Simulation summary

Within GGA-PBEsol, the band of the O-H stretch of weakly hydrogen-bonded OH bonded to Si (the lower in wavenumber of 2 such; 2 modes per cell) at the reacting site before the step O-H* + HfCl4 → O-HfCl3* + HCl on α-cristobalite SiO2(101) with a single-silanol density of 4.9 nm⁻² (A_cell = 1.6 nm²) is found to have a mean length of the stretching bonds of 0.985 Å.